We ran r2SCAN on RuAl (CsCl prototype), Σ5 (310)[001] symmetric tilt GB, Ti on Al site (one solute per 0.84 nm² of GB, occupying the Al site that is most compressed) (remark: not checked against measurements) and found that its energy change on moving the solute from a substitutional site in bulk RuAl to the segregation site is 0.63 eV.